We ran PET-OMat-S+D3(BJ) (machine-learned potential) on Ba2NCl (space group R-3m) and found that its energy of formation is -1.53 eV per atom.